Computed values

1. an O vacancy with added 2 F near the interface of amorphous Al2O3 on β-Ga2O3(-201), 1.1 Å into the β-Ga2O3 from interface 1: hybrid DFT (HSE06) (remark: one site in one model; includes a wider rearrangement of the stack; not checked against measurements) binding energy (positive if bound) relative to 2 separate atoms of interstitial F 4.5 Å into the β-Ga2O3 (Fermi level at the VBM of β-Ga2O3) 10.00 eV, binding energy (positive if bound) relative to 2 separate atoms of interstitial F 4.5 Å into the β-Ga2O3 (Fermi level at mid-gap of β-Ga2O3) 5.81 eV